Computed values

When (1-ethyl-1,4-cyclohexadiene)(ethylbenzene)ruthenium adsorbed on a full inhibitor layer of acetic acid (bound by AcOH → C2H3O2* + ½ H2; 6.7 per nm²), less one molecule per cell, on bare copper(111) (1.48 nm² cell) is calculated with r2SCAN+rVV10, the nearest-neighbour distance from the molecule's H to inhibitor C is 2.58 Å, the height of the precursor's Ru relative to the undisturbed layer's topmost non-H atom is 2.8 Å and the sum of the Bader net atomic charges over the adsorbed molecule is 0.02 e.